Calculated properties

[ωB97M-V//ωB97X-D3(BJ)] gas-phase dissociative electron attachment e⁻ + PhOMe → OPh + CH3⁻, parent molecule: anisole (remark: not checked against measurements): reaction threshold energy from thermochemistry at 0 K = 2.68 eV
[ωB97M-V//ωB97X-D3(BJ)] gas-phase dissociative ionization e⁻ + BMe(OH2) → B(OH2) + CH3⁺ + 2 e⁻ (remark: not checked against measurements): reaction threshold energy from thermochemistry at 0 K = 13.74 eV
[CCSD(T)//ωB97X-D3(BJ)] the gas-phase dissociative electron attachment e⁻ + SiCl2(OMe) → SiCl2 + OCH3⁻ (remark: not checked against measurements): reaction threshold energy from thermochemistry at 0 K = 1.52 eV
[B2GP-PLYP-D3(BJ)//ωB97X-D3(BJ)] dissociative attachment process e + SnF3Cl → F + SnF2Cl⁻ in the gas phase (remark: not checked against measurements): reaction threshold energy from thermochemistry at 0 K = 0.36 eV
[B2GP-PLYP-D3(BJ)//ωB97X-D3(BJ)] gas-phase dissociative electron attachment e⁻ + GeMe3(NHMe) → GeMe3⁻ + NHMe (remark: not checked against measurements): reaction threshold energy from thermochemistry at 0 K = 2.35 eV
[r2SCAN-D4//ωB97X-D3(BJ)] electron-impact fragmentation of PtI3 gas into the cation PtI2⁺ and the atomic anion I⁻ (remark: not checked against measurements): reaction threshold energy from thermochemistry at 0 K = 7.74 eV
[B2GP-PLYP-D3(BJ)//ωB97X-D3(BJ)] electron-impact dissociative attachment of VO(OH)3 gas forming V(OH)3 and O⁻ (remark: not checked against measurements): reaction threshold energy from thermochemistry at 0 K = 5.41 eV
[CCSD(T)//ωB97X-D3(BJ)] FeCl(CO)⁻ + CO channel of dissociative attachment to FeCl(CO)2 in the gas phase (remark: not checked against measurements; a ground state's spin is unsure): reaction threshold energy from thermochemistry at 0 K = -0.95 eV